DFT results

fragmentation of a free W(NH₂) molecule into W⁺ + NH₂⁻ by inelastic electron scattering
functional: CCSD(T)//ωB97X-D3(BJ)
remark: not checked against measurements; a ground state's spin is unsure
thermochemical threshold energy at 0 K: 10.72 eV

gaseous Ru(allyl)I, name: (allyl)iodoruthenium
functional: ωB97M-V without VV10//ωB97X-D3(BJ)
remark: not checked against measurements
mean static electronic polarizability: 16.8 Å³

the gas-phase dissociative ionization e⁻ + VO2Cl → VOCl + O⁺ + 2 e⁻
functional: CCSD(T)//ωB97X-D3(BJ)
remark: not checked against measurements; some of this molecule's thresholds have a large triples correction
thermochemical threshold energy at 0 K: 19.32 eV

Rh(111) clean surface, reaction Hf(NMe2)4 → Hf(NMe2)3* + NMe2* (dissociative adsorption), 0.99 nm² cell
functional: RPBE//r²SCAN+rVV10
remark: not checked against measurements; its electronic state is in doubt; r2SCAN+rVV10's magnetism here may be an artefact
adsorption energy before reaction (negative if bound): 0.33 eV
reaction energy (from the separated reactants to the product): 1.03 eV
reaction energy (from the separated reactants to the product, at the best site found): 0.47 eV

O vacancy in the near-interface region of a SiO₂/Si₃N₄ heterostructure, 1.4 Å into the amorphous SiO2 from interface 2, at a site bonded to 2 Si
functional: HSE
remark: one site in one model; the defect moves or rebonds away from this site
net spin moment (charge state 0): 0.00 μB
shortest distance across the vacancy, Si-Si (charge state 0): 2.89 Å

the first transition state in the aqueous cleavage of the Zr-O bond of Zr(OH)3-OZr(OH)3 (a cluster model of ZrO2) by HF with H3O⁺, 3 further explicit waters, etchant at 1 mol/L, its parts already together, a path on which the metal first binds the new group; at this point: Zr-F forms
functional: B3LYP-D4/C-PCM
Zr-O distance (bond to the leaving group): 2.131 Å
magnitude of the imaginary frequency: 115 cm-1
Zr-F distance (forming bond): 3.049 Å
angle between the forming bond and the bond to the leaving group: 76 degrees

the aqueous cleavage of the Si-F bond of Si(OSiH3)(OH)2-F (a cluster model of fluorinated SiO2) by OH⁻, 3 further explicit waters, etchant at 1 mol/L, associative path
functional: ωB97M-V/SMD//B3LYP-D4
remark: this method missed its lab check
electronic energy of the reactant complex relative to the separated reactants: -104.4 kJ/mol
electronic energy of the first transition state relative to the separated reactants (Si-O forms and 2 H transfers): -53.2 kJ/mol
electronic energy of the intermediate relative to the separated reactants (adduct): -116.3 kJ/mol
electronic energy of the second transition state relative to the separated reactants (Si-F breaks): -98.6 kJ/mol
electronic energy of the product complex relative to the separated reactants: -116.6 kJ/mol

gas-phase dissociation GaF3(NHMe2)⁺ (in loosely held pieces) → GaF3 + HNMe2⁺
functional: ωB97M-V//ωB97X-D3(BJ)
remark: not checked against measurements
dissociation energy at 0 K: 0.45 eV

half-monolayer (2×1) phase of O in triply coordinated sites on Mo(110), F atom (bonded to Mo; F-Mo 1.84 Å; one of 2 alike) of intact adsorbed MoF6, coverage 0.89 per nm²
functional: r²SCAN ΔSCF on r²SCAN+rVV10 geometries
remark: its lab check passed, but had no case like this; partly dissociated, with a bond stretched by over 18%; at best metastable, as a reacted form is lower; a bond of the surface opens
core-level F 1s binding energy (from the Fermi level, calibrated to one measured line): 683.58 eV

β-Si₃N₄ (P6₃/m, hexagonal), C-C pair (C_N–C_Si), charge 0, spin 1/2, on the N site with 3 Si at a mean 1.73 Å, about Cs symmetry, nucleus: N with 3 Si at 1.73 to 1.74 Å, 2.93 Å from the atom with the most spin, mean of 2 alike
functional: HSE
principal ¹⁴N hyperfine value (smallest in size): 1.02 MHz
principal ¹⁴N hyperfine value (middle in size): 1.06 MHz
principal ¹⁴N hyperfine value (largest in size): 3.25 MHz
core-polarization part of the isotropic ¹⁴N hyperfine coupling: -0.53 MHz

low-density non-crystalline InGaZnO₄ (mass density 4.75 g/cm³), O atom (neighbours Ga at 1.92 Å (which has 4 O), In at 2.16 Å (5 O), In at 2.26 Å (5 O), In at 2.49 Å (5 O); 2.73 Å from the defect) at an O vacancy holding one H (charge +1; as H on metal; the missing O was bonded to 2 In, 1 Ga and 1 Zn; nearest metals Ga at 2.0 Å, In at 2.0 Å, In at 2.5 Å, Zn at 2.8 Å and Zn at 3.5 Å)
functional: LAK on r²SCAN geometries
remark: such values missed their lab check; a learned potential made the glass
quadrupole coupling C_Q of ¹⁷O: 2.30 MHz
field-gradient asymmetry η: 0.71

gas-phase dissociative ionization e⁻ + ZnMe(OH) → ZnMe + OH⁺ + 2 e⁻
functional: r²SCAN-D4//ωB97X-D3(BJ)
remark: not checked against measurements
thermochemical threshold energy at 0 K: 17.26 eV

tantalum–bismuth neutral-atom pair in isolation, lowest electronic state found, relative to the separate atoms
functional: scalar-relativistic LDA
remark: not checked against measurements
interaction energy (1 Å apart): 347.8 eV
interaction energy (1.1 Å apart): 223.6 eV

cubic Ag (Fm3̄m, cubic), Pd_Ag at the ISF on the (111) plane
functional: r²SCAN (VASP)
remark: not checked against measurements
segregation energy (on the site nearest the fault plane, negative if bound): 0.020 eV
segregation energy (on the lowest site near the fault, negative if bound): -0.001 eV

the gas-phase dissociation MoClBr → MoCl + Br
functional: r²SCAN-D4//ωB97X-D3(BJ)
remark: not checked against measurements
bond dissociation energy at 0 K: 3.39 eV

substrate-free ultrathin HfO₂ film (polar orthorhombic Pmn21 parent phase, (110) orientation, 4 cation layers), indexed on a 3.4 × 5.1 × 3.8 Å cell, bare
functional: r²SCAN on r²SCAN+rVV10 geometries
remark: not checked against measurements
surface energy (mean of both faces): 1.41 J/m2
energy relative to the bulk monoclinic (P21/c) phase: 639.5 meV per cation
energy of the crystal that it was cut from relative to the bulk monoclinic (P21/c) phase: 125.0 meV per cation
magnitude of the difference between its faces' vacuum levels: 0.00 eV

wurtzite-type GaN with charge-balanced vacancy concentrations of 4.17% on the cation sublattice and 4.17% on the N sublattice, stress-free, Ga46N46 cell
functional: r²SCAN+rVV10
remark: not checked against measurements
longitudinal sound speed along c at open circuit: 7.56 km/s

interstitial H₂ in amorphous InGaZnO_x (In:Ga:Zn = 1:3:2)
functional: HISS
remark: a learned potential made the glass; not checked against measurements
standard deviation over sites beside voids of the lowest single-hop barrier (charge 0, from H2 to one H on metal and a hydroxyl): 0.21 eV
standard deviation over sites beside voids of the lowest single-hop barrier (charge 0, H2 moves to another place): 0.30 eV

bare Si(100) slab with p(2×2) dimer buckling, C atom (bonded to O and Co; one of 2 alike) of intact adsorbed CoCp(CO)2, coverage 0.85 per nm²
functional: r²SCAN on r²SCAN+rVV10 geometries
remark: partly dissociated, with a bond stretched by over 18%
Bader charge of C (ground state): 1.00 e

As dangling bond (backed by one Al, one Ga and one In) near the interface of Al₂O₃ on As-terminated In₀.₅Ga₀.₅As(001), 1.0 Å into the In0.5Ga0.5As from interface 2, the lower As-terminated (001) face of In0.5Ga0.5As against Al2O3, total charge 0, reaction: As-H + HF → As-F + H2
functional: RPBE
remark: one path at one site in one model; an end point may not be fully relaxed; not checked against measurements
energy of the final state relative to the neutral passivated site alone and HF in the gas: 1.23 eV
reaction energy from separated reactants to separated products: 0.39 eV

monoclinic Ga₂O₃, Ti-vacancy pair (Ti_Ga–V_Ga), charge 0, spin 1, on the Ga site with 4 O at a mean 1.84 Å and the Ga site with 4 O at a mean 1.84 Å, about C2h symmetry, nucleus: Ga with 4 O at 1.83 to 1.86 Å, 4.28 Å from the atom with the most spin, mean of 2 alike
functional: DD-PBE0 on HSE06 geometries
remark: the isotropic part lacks core polarization
isotropic ⁶⁹Ga hyperfine coupling a: -1.92 MHz
axial ⁶⁹Ga hyperfine coupling b (A∥ = a + 2b): 0.15 MHz

third transition state in the aqueous cleavage of the Si-O bond of Si(OH)F2-OSiH3 (a cluster model of SiO2) by water, 3 further explicit waters, in pure water, associative path; at this point: H transfer
functional: ωB97M-V/SMD//B3LYP-D4
Si-O Wiberg bond order (bond to the leaving group): 0.45
intrinsic atomic orbital charge on the central Si: 1.97 e
intrinsic atomic orbital charge on the leaving O: -0.91 e

bare (110) face of RuAl, surface Ru atom (bonded to 6 Al and 4 Ru, and to Cl of the adsorbate; level with the adsorbate-free surface's top heavy atom; one of 2 alike) beside reacted SiMe2Cl2 (split into C2H6Si (on Ru) and 2 × Cl (on Al and Ru)), coverage 1.00 per nm²
functional: RPBE ΔSCF on r²SCAN+rVV10 geometries
remark: its lab check passed, but had no case like this; other products may be lower
core-level Ru 3d5/2 binding-energy shift (relative to the substrate's own line): -0.09 eV

bare TiN(100), reaction AlMe3 → AlMe2* + Me* (dissociative adsorption), 1.16 nm² cell
functional: r²SCAN+rVV10
remark: its electronic state is in doubt
Al-C distance at the transition state (a bond that the reaction breaks): 3.31 Å
lower bound on the transition state's imaginary frequency: 97 cm-1